Calculated properties

Crystal  Space group  Case  Functional  Calculated direct band gap [eV]
Sr₂CdO₃  #164  -  r2SCAN meta-GGA  2.969
orthorhombic CaZrO₃  -  -  HSE03  5.422
AgIn₂AsSe₂ (100)  #119  8.5 Å thick  HSE06 hybrid DFT  0.518
Pb₃Sn₂Se₂Te₃ (100)  #12  12.7 Å thick  HSE06 hybrid DFT  0.759